{"formula": "melt-quenched amorphous Si-B-O-N (cation ratio Si:B = 92:8, N/(N+O) = 0.61)", "xc": "r²SCAN", "remark": "a learned potential made the glass", "static dielectric constant": 6.971}
{"formula": "melt-quenched amorphous PbBiGaOx (Pb:Bi:Ga = 49:28:23)", "xc": "r²SCAN", "remark": "a learned potential made the glass", "static dielectric constant": 20.559}
{"formula": "melt-quenched amorphous AlN (atomic ratio Al:N = 50:50)", "xc": "r²SCAN", "remark": "a learned potential made the glass", "static dielectric constant": 9.81, "ion-clamped dielectric constant": 4.37}
{"formula": "melt-quenched amorphous SiZnAlBOx (Si:Zn:Al:B = 65:17:10:8)", "xc": "r²SCAN", "remark": "a learned potential made the glass", "static dielectric constant": 5.289}
{"formula": "melt-quenched amorphous AlSiOx (Al:Si = 52:48)", "xc": "r²SCAN", "remark": "a learned potential made the glass", "static dielectric constant": 5.965}
{"formula": "melt-quenched amorphous zinc indium gallium oxide (Zn0.59In0.33Ga0.08O1.205)", "xc": "r²SCAN", "remark": "a learned potential made the glass", "static dielectric constant": 14.291}
{"formula": "melt-quenched amorphous SiBOx (Si:B = 74:26)", "xc": "r²SCAN", "remark": "a learned potential made the glass", "static dielectric constant": 3.732}
{"formula": "amorphous Al72Sr17Si11 oxynitride with 23% N", "xc": "r²SCAN", "remark": "a learned potential made the glass", "static dielectric constant": 9.470}
{"formula": "melt-quenched amorphous Sn-Zn-In-O (cation ratio Sn:Zn:In = 76:14:10)", "xc": "r²SCAN", "remark": "a learned potential made the glass", "static dielectric constant": 15.602}
{"formula": "melt-quenched amorphous AlSiTaOx (Al:Si:Ta = 60:23:17)", "xc": "r²SCAN", "remark": "a learned potential made the glass", "static dielectric constant": 8.312}
{"formula": "melt-quenched amorphous SiZnLaOx (Si:Zn:La = 58:27:15)", "xc": "r²SCAN", "remark": "a learned potential made the glass", "static dielectric constant": 8.754}
{"formula": "amorphous As39Se61", "xc": "r²SCAN", "remark": "a learned potential made the glass", "static dielectric constant": 11.394}
{"formula": "melt-quenched amorphous TiGeTaOx (Ti:Ge:Ta = 57:35:8)", "xc": "r²SCAN", "remark": "a learned potential made the glass", "static dielectric constant": 15.936}
{"formula": "amorphous Si50Al25Ba25 oxide", "xc": "r²SCAN", "remark": "a learned potential made the glass", "static dielectric constant": 7.508}
{"formula": "melt-quenched amorphous AlSiBOx (Al:Si:B = 57:26:17)", "xc": "r²SCAN", "remark": "a learned potential made the glass", "static dielectric constant": 5.890}
{"formula": "amorphous Ge14Sb9Te77", "xc": "r²SCAN", "remark": "a learned potential made the glass", "static dielectric constant": 33.565}
{"formula": "melt-quenched amorphous Si0.873C0.127:H (21 at.% H, density 2.066 g/cm³)", "xc": "r²SCAN", "remark": "a learned potential made the glass", "static dielectric constant": 13.434}
{"formula": "melt-quenched amorphous Si-Sr-Al-O-N (cation ratio Si:Sr:Al = 71:15:14, N/(N+O) = 0.5)", "xc": "r²SCAN", "remark": "a learned potential made the glass", "static dielectric constant": 8.418}
{"formula": "amorphous Si75P14Al11 oxide", "xc": "r²SCAN", "remark": "a learned potential made the glass", "static dielectric constant": 4.045}
{"formula": "melt-quenched amorphous ZrLaOx (Zr:La = 54:46)", "xc": "r²SCAN", "remark": "a learned potential made the glass", "static dielectric constant": 24.792}
{"formula": "amorphous Si88B6Sr6 oxide", "xc": "r²SCAN", "remark": "a learned potential made the glass", "static dielectric constant": 4.407}
{"formula": "melt-quenched amorphous TaHfOx (Ta:Hf = 84:16)", "xc": "r²SCAN", "remark": "a learned potential made the glass", "static dielectric constant": 19.549}
{"formula": "melt-quenched amorphous Si-Mg-O-N (cation ratio Si:Mg = 88:12, N/(N+O) = 0.59)", "xc": "r²SCAN", "remark": "a learned potential made the glass", "static dielectric constant": 7.522}
{"formula": "melt-quenched amorphous SiAlPOx (Si:Al:P = 50:34:16)", "xc": "r²SCAN", "remark": "a learned potential made the glass", "static dielectric constant": 4.779}